Simulation summary

1. MnSiF$_6$ [#14]: r2SCAN+U VB1–VB2 splitting in the spin channel of the VBM 0.00 eV
2. Eu$_4$CmO(BO$_3$)$_3$ [#8]: r2SCAN VB1–VB2 splitting in the spin channel of the VBM 0.01 eV